{"compound": "Ca3Hf5C5O3", "space_group": "P4/mmm", "method": "DFT-r2SCAN", "average volume per atom [Å3/atom]": 12.9}
{"compound": "Co2TaAl", "space_group": "P4/mmm", "system": "(211) face", "method": "DFT-r2SCAN", "electron work function [eV]": 4.21}
{"compound": "HfRu2Si2", "space_group": "I4/mmm", "system": "(001) face", "method": "DFT-r2SCAN", "remark": "on (001), with the saddle 0.07 eV below the gas", "DFT-r2SCAN reaction barrier for H2 dissociation starting from the free molecule and clean surface [eV]": 0}
{"compound": "SrLaCu4", "space_group": "P6/mmm", "method": "DFT-r2SCAN", "E_f [eV per atom]": -0.11}
{"compound": "PbHf3Si4O16", "space_group": "P-4m2", "system": "(100) face", "method": "r²SCAN+rVV10", "ionization potential (semilocal DFT) [eV]": 8.24, "semilocal EA [eV]": 5.81}
{"compound": "Y2Fe3Si5", "space_group": "P4/mnc", "method": "DFT-r2SCAN", "average volume per atom [Å3/atom]": 14.6}
{"compound": "Sc3N2H3", "space_group": "R-3m", "method": "DFT-r2SCAN", "theoretical energy gap [eV]": 0.00}
{"compound": "Ba8AcZn3Ta6O27", "space_group": "P-31m", "method": "DFT-r2SCAN", "E_f [eV per atom]": -3.10}
{"compound": "Pt3Cd7", "space_group": "Imm2", "system": "Vac_Pt^{0} defect, in the platinum-rich limit", "method": "DFT-r2SCAN", "E_f [eV]": 0.01}
{"compound": "CsPdCu4AuP2", "space_group": "P4/mmm", "method": "DFT-r2SCAN", "E_f [eV per atom]": -0.29}
{"compound": "ZnI2", "space_group": "P3m1", "method": "DFT-HSE06", "theoretical min. direct gap [eV]": 1.86, "theoretical E_g^SOC [eV]": 1.50, "expt.": "ZnI2 (I41/acd): band gap 4.75 eV"}
{"compound": "BeB2O4", "space_group": "Cc", "method": "DFT-HSE06", "average volume per atom [Å3/atom]": 7.1}